Simulation summary

## NbO<sub>8</sub>Sc<sub>2</sub>Ta (P2, #3), P2 order with 50% unlike pairs
r2SCAN results
total energy minus that of the P2 configuration in which 75% of pairs are unlike: 48.70 meV atom⁻¹